crystal  symmetry  functional  net magnetic moment [μB per atom]
BaPb14Ti16SnO48  #25  DFT (r2SCAN)  0.00